Computed values

LiCu2SbO4 (space group C2/c, #15) | r²SCAN | volume: 12 Å³/atom